crystal  symmetry  system  theory  remark  result  experiment
ZnLa2N2  I4/mmm  oxygen atom occupying a nitrogen lattice site, sublattice concentration 1/10  SOGGA  doubtful: it includes the strain energy of another functional's geometry  energy of substitution -2.9 eV  -
(10-10)-oriented In6NiMgSr2 surface  P-3m1  6.0-Å-thick slab  DFT (r2SCAN)  -  electron work function 3.4 eV  -
Ruddlesden–Popper V2Sr3O7  -  scandium atom occupying a strontium lattice site (9-fold site), sublattice concentration 1/12  DFT (r2SCAN)  doubtful  energy of substitution -0.9 eV  -
Y5SiSe5  C2/m  (100) surface, 12.1 Å film  hybrid DFT (HSE06)  -  density of states within about 0.2 eV of the Fermi energy 0.240 states/eV per atom  -
Nb2CoSi2  C2/m  -  r2SCAN+rVV10  -  density of states within about 0.2 eV of the Fermi energy 0.488 states/eV per atom  -
(111)-oriented Fe3As surface  Pm-3m  8.3-Å-thick slab  DFT (PBEsol)  -  calculated electronic band gap 0.0 eV  -
rock-salt GaN  Fm-3m  Al substituting for Ga, 3.7% Al  mBJ  -  calculated width of the largest electronic gap close to EF 2.414 eV; calculated energy separation between the highest filled and lowest empty states 2.414 eV  undoped GaN (P63mc): band gap 3.5 eV (bulk)
(010)-oriented Ga2Ag5Ba surface  Immm  3.8-Å-thick slab  WC  -  density of states within about 0.2 eV of the Fermi energy 0.523 states/eV per atom  -
Sn3TaSSe7  Pm  neutral oxygen interstitial, 24-atom supercell, referenced to the pure elements  r2SCAN+D3(BJ)  -  formation energy -1.2 eV  -
(010)-oriented GeS2 surface  Fdd2  9.4-Å-thick slab  HISS  -  calculated electronic band gap 3.1 eV  bulk GeS2 (phase not stated): band gap 3.4 eV
BaSrFe2Rh2P4  C222  -  PBEsol+DMFT  -  maximum dynamically screened moment of a d shell in the paramagnetic state 0.207 μ_B; largest instantaneous d-electron local moment 1.744 μ_B; ratio of the quasiparticle effective mass to the band mass 1.213  -
(110)-oriented Pd2Pt3Fe5 surface  P4/mmm  7.6-Å-thick slab  MACE-MPA-0 (machine-learned potential)  -  surface formation energy 1.9 J/m2  -
(110)-oriented PdV5 surface  C2/m  11.4-Å-thick slab  DFT (r2SCAN)  -  average nearest-neighbor distance 2.454 Å; separation of the film's two opposite outermost atomic planes 10.14 Å; minimum atomic pair distance r_min 2.282 Å  -
(010)-oriented SnAg2SSe2 surface  Cmc2_1  7.2-Å-thick slab  PET-MAD-S 1.6 (machine-learned potential)  -  surface formation energy 0.2 J/m2  -
GaCr4AuS8  F-43m  -  r2SCAN+rVV10  not the ground state  largest on-site spin moment 2.878 μ_B  -
Co2Sr3O4Cl2  -  (101)-oriented film, ~8 Å thick, outermost Co replaced by Ni  DFT (PBEsol)  -  electron work function 4.3 eV  -